Simulation summary

Eu2ZnCu3Ga4 (Cm) | HISS (remark: doubtful: it includes the strain energy of another functional's geometry) | E_mix (ref. EuCu2Ga2 and EuZn2Ga2, both P4/nmm): -0.114 meV atom⁻¹
EuZnCuGa2 (I212121) | DFT-r2SCAN (remark: doubtful) | E_mix (ref. EuCu2Ga2 and EuZn2Ga2, both P4/nmm): -2.203 meV atom⁻¹
Ga8CuZn7Eu4 (I-42m) | HISS (remark: not the ground state; doubtful: it includes the strain energy of another functional's geometry) | E_mix (ref. EuCu2Ga2 and EuZn2Ga2, both P4/nmm): 4.952 meV atom⁻¹